DFT results

At the r2SCAN+SOC level, Sc2AlIn (space group Fm-3m) shows a mean density of states in a window of roughly ±0.2 eV centred on EF of 0.463 states/eV per atom and a Fermi-surface average of vF of 2.909 10⁵ m/s.

According to r2SCAN, TaTiW₂ (space group Fm-3m) (remark: without LO-TO splitting) has an ω_max(Γ) of 265 cm-1.

According to PBEsol, GaSbO₃ (space group R3m) (remark: without LO-TO splitting) has an ω_max(Γ) of 663 cm-1.

According to r2SCAN+SOC, In₃AuSb₄ (space group I-42m) has a mean density of states in a window of roughly ±0.2 eV centred on EF of 0.486 states/eV per atom.

According to BEEF-vdW, ScRh₂Cu (space group P4/mmm) has a wavenumber of the lowest-lying optical phonon at the Brillouin zone centre (negative if imaginary) of 122.8 cm-1.

At the PBEsol level, Cs₂KNaOI₂ (space group Immm) shows a mean atomic volume of 36.6 Å³/atom.

At the TM level, Ru3Ni (space group P-6m2) shows a mean density of states in a window of roughly ±0.2 eV centred on EF of 0.956 states/eV per atom and a Fermi-surface average of vF of 4.051 10⁵ m/s.

According to HSE06, Ba2CuO3 (space group Immm) (+1% uniaxial strain along [001]) has a calculated Eg of 0.00 eV.

According to r2SCAN, La₂AuAg₃ (space group Pmm2) (at 3 GPa) has a unit-cell parameter a of 3.578 angstrom, a unit cell dimension b of 4.759 angstrom, a unit-cell edge length c of 8.253 angstrom, a theoretical density of 9.432 g/cm3, a nearest-neighbor distance averaged over all atoms of 2.905 angstrom and a shortest center-to-vertex distance in the La coordination polyhedron of 3.230 angstrom.

At the HSE06 level, HgTlInSnBr₄ (space group Cm) shows a calculated smallest valence-to-conduction band gap at the same k-point of 2.486 eV.

At the HSE06 level, barium pernitride (space group C2/c) shows a mean density of states in a window of roughly ±0.2 eV centred on EF of 0.401 states/eV per atom.

At the PET-MAD-S 1.6 (machine-learned potential) level, Sn₃Si₆C (space group Cm) shows a mean atomic volume of 21.9 Å³/atom.

At the r2SCAN level, Ag₂HgSiS₃Te (space group Cm) shows a formation energy per atom of -0.35 eV atom⁻¹.

According to r2SCAN, BaSr₅O₂S₄ (space group Cm) (remark: doubtful) has an average electron effective mass of 0.49 mₑ.

At the LAK level, MgY₂Cu (space group P4/mmm) shows a calculated Eg of 0.00 eV.

According to optB88-vdW, Zr₄Au₃In (space group P4/mmm) has a mean atomic volume of 20.2 Å³/atom.